Calculations on Cs4 Ni1 O4 (C2/m) with PET-OMat-S (machine-learned potential) (remark: doubtful: it relaxed to a cell whose proportions differ from the given one's by over 8%) yield a lowest optical phonon at the zone centre (negative if imaginary) of 48.20 cm⁻¹.

Calculations on N6 S2 Te1 Ti6 (P-31m) with HSE06 yield a lowest optical phonon at the zone centre (negative if imaginary) of -168.9 cm⁻¹.